Calculated properties

Task: estimate the r²SCAN result for the (100) BaCo2B2 surface (I4/mmm, No. 139) (film thickness 12.6 Å).
Answer: γ_surf 1.82 J/m^2